Simulation summary

Formula & Symmetry & Functional & Result \\
\hline
NaRu2O4 & Pnma & r²SCAN & shortest Ru–O distance 1.97 Å; shortest Na–O distance 2.37 Å \\
AlH6P3O6 & C2/c, #15 & r²SCAN & shortest H–P distance 1.41 Å; shortest P–O distance 1.51 Å; shortest Al–O distance 1.88 Å \\
VPtNaO5 & C2/c, #15 & r²SCAN & shortest V–O distance 1.72 Å; shortest Pt–O distance 1.97 Å; shortest Na–O distance 2.22 Å \\
ScH3 & Fm-3m, #225 & r²SCAN & H–H nearest-neighbor distance 2.06 Å; shortest Sc–H distance 2.06 Å \\
ScNa2KBr6 & R3, #146 & r2SCAN+rVV10 & shortest Sc–Br distance 2.66 Å; shortest Na–Br distance 2.86 Å; shortest K–Br distance 3.13 Å \\
ZrAuIn & P63/mmc & r²SCAN & shortest Au–In distance 2.73 Å; Zr–Zr nearest-neighbor distance 3.11 Å \\
Bi2VZr3Hf3 & P-62m, #189 & r²SCAN & shortest Zr–V distance 2.68 Å; shortest Hf–V distance 3.02 Å; shortest Zr–Bi distance 3.05 Å \\
Ga4Cu4La3 & Immm, #71 & r²SCAN & shortest Cu–Ga distance 2.45 Å; shortest La–Cu distance 3.22 Å \\